First-principles data

## Ta3S4 in P6_3/m
r2SCAN results
nearest neighbours (Ta–S): 2.46 Å

## CoMnCrO4 in P4_122, calculated at 600 K
r2SCAN+U results
cubic forces at classical thermal displacements percent of harmonic: 21
four phonon percent of heat carrying phonons scattering: 6
tunnelling percent of conductivity: 5